As measured, ZnTe (F-43m) has a static permittivity of 10.4 (cubic, 300 K). Calculations on ZnTe with PBE (remark: doubtful) yield a static ε_r of 12.2.

With PBEsol, we obtain for Mg4ZnO5 (Immm, no. 71) a static ε_r of 12.2.

With PBE, we obtain for InGa3O6 (R3, no. 146) a static ε_r of 16.2.

Calculations on CuAu-ordered Ga2AsP with PBE (remark: doubtful) yield a static ε_r of 15.5.

With PBE, we obtain for NaBiF4 (R-3m, no. 166) a static ε_r of 20.3.

Calculations on YNbO4 (P2/c) with PBEsol yield a static ε_r of 17.1.

With r2SCAN, we obtain for ZrSnO4 (Pmma, no. 51) a static ε_r of 6.9.

With PBEsol, we obtain for InGaSc2O6 (Cm, no. 8) a static ε_r of 16.1.

Calculations on MgZn3O4 (Pm-3m, no. 221) with PBEsol yield a static ε_r of 20.3.

Calculations on cubic perovskite CsMgF3 with PBEsol yield a static ε_r of 7.2.

With PBEsol, we obtain for CsRb3H4 (Pm-3m, no. 221) a static ε_r of 9.7.

With PBEsol, we obtain for Ca2BrCl3 (Pm) a static ε_r of 7.3.

Calculations on Cd2HfZrO6 (R3, no. 146) with PBE yield a static ε_r of 23.1.

With PBEsol, we obtain for hexagonal LaBr3 a static ε_r of 9.7.

With PBEsol, we obtain for SnSiGe4N8 (Pm, no. 6) a static ε_r of 11.7.

Calculations on HfTiN2Cl2 (Pmm2, no. 25) with PBE+D3(BJ) (remark: doubtful) yield a static ε_r of 56.6.